DFT results

gaseous MgH(NMe2), name: (dimethylamido)hydridomagnesium; CCSD(T)//ωB97X-D3(BJ) (remark: not checked against measurements); vertical IE: 7.60 eV; adiabatic ionization energy: 7.35 eV; adiabatic electron affinity: 0.29 eV; E(neutral) − E(anion) at the anion's equilibrium geometry: 0.83 eV
β-Si3N4(0001) with 6.0 × 10¹⁴ OH/cm² and 6.0 × 10¹⁴ NH/cm², etch step (*N)2(*NH)Si(OH) + HF(g) + NH3(g) → (*N)(*NH)SiF(OH) + *NH + NH3(g) (HF breaking the Si-N back bond (to *N), with NH3 as the proton's relay), A_cell = 1.50 nm²; r2SCAN+rVV10 (remark: the saddle covers only a later part of the step; the surface is metastable, as it has a lower form); Si-F distance at the transition state (a bond that the reaction forms): 2.20 Å; N-H distance at the transition state (a bond that the reaction forms, shorter of two): 1.01 Å; N-H distance at the transition state (a bond that the reaction forms, longer of two): 1.13 Å; scissile F–H bond length in the transition structure: 4.09 Å; scissile N–H bond length in the transition structure: 1.61 Å; scissile Si–N bond length in the transition structure: 1.94 Å
θ-CuAl2(001) slab with one F atom substituted at the Cu site 1.0 Å below its Al-terminated surface, off-site relaxation of F; RPBE on rescaled rev-vdW-DF2 geometries (remark: the same calculation in rev-vdW-DF2 missed its lab check on pure metals); E_f(F_Cu) vs. HF(g) − 0.5 H2(g) and solid Cu: -0.37 eV; segregation energy relative to the equivalent site 3.5 Å below the surface (negative if this site is favored): -1.52 eV
low-density a-InGaZnO4 model with ρ = 5.53 g·cm⁻³, O atom (bonded to 1 Ga and 2 Zn; 2.94 Å from the defect) at an O vacancy holding one H (charge -1; as H on metal; the missing O was bonded to 2 In and 1 Ga; nearest metals Ga at 2.0 Å, In at 2.6 Å, In at 2.9 Å, Ga at 2.9 Å and Zn at 3.3 Å); DFT (r2SCAN) (remark: not checked against measurements; a learned potential made the glass; metals trap two of the electrons, and in HSE06 such forms are almost never as stable as charge +1; without the cell's charged background, about 0.2 eV higher per unit of positive charge; with the core hole its sign may differ); initial-state ΔBE(O 1s) vs. the O mean in the defect-free film: -0.39 eV; initial-state O 1s core-level binding energy shift relative to the same atom in the defect-free structure: -0.28 eV